formula  symmetry  system  functional  remark  result
NbB3  C2/c  -  PBEsol+DMFT  -  largest local d moment surviving at long times in the paramagnet 0.000 μ_B; largest instantaneous d-shell magnetic moment 1.675 μ_B
FeRh₅Pt₄  P4/mmm  Pt-site Ni (Ni_Pt) (site 2 of 2), with 25% nickel  PBEsol+DMFT  not the ground state  largest local d moment surviving at long times in the paramagnet 2.139 μ_B; largest instantaneous d-shell magnetic moment 2.599 μ_B
Fe3Al4  I4/mmm  (100) surface, 5.9 Å film  PBEsol+DMFT  -  largest local d moment surviving at long times in the paramagnet 2.156 μ_B; largest instantaneous d-shell magnetic moment 2.500 μ_B
WMo₂Co₂  I4mm  (100) facet, 10.8 Å slab  PBEsol+DMFT  -  largest local d moment surviving at long times in the paramagnet 1.001 μ_B; largest instantaneous d-shell magnetic moment 1.832 μ_B; quasiparticle mass enhancement 2.114
NaBa₂RuO₆  -  (110)-oriented slab, approx. thickness 12 Å, N instead of the outermost O  PBEsol+DMFT  doubtful: differences from other cells or methods may come from unequal k-meshes, smearings or other settings  largest local d moment surviving at long times in the paramagnet 0.779 μ_B; largest instantaneous d-shell magnetic moment 1.764 μ_B
Ti₂TaNi  P4/mmm  (110) facet, 4.2 Å slab  PBEsol+DMFT  -  largest local d moment surviving at long times in the paramagnet 0.281 μ_B; largest instantaneous d-shell magnetic moment 1.673 μ_B; quasiparticle mass enhancement 1.235
Mn₂CoGa  F-43m  Co-site Ti (Ti_Co), 1 out of 8  PBEsol+DMFT  -  largest local d moment surviving at long times in the paramagnet 3.293 μ_B; largest instantaneous d-shell magnetic moment 3.514 μ_B
A15 V₃Au  -  -  PBEsol+DMFT  -  largest local d moment surviving at long times in the paramagnet 0.538 μ_B; largest instantaneous d-shell magnetic moment 1.994 μ_B